Calculated properties

formula  space group  theory  heat of formation [eV atom⁻¹]
La2PdNiPb2  #187  PET-OMat-S (machine-learned potential)  -0.54
NiSeTe  #198  SOGGA  -0.29
MnGa2Al6  #189  HSE06  0.10
Mn2Cd5Ga  Pbam  HSE06  0.02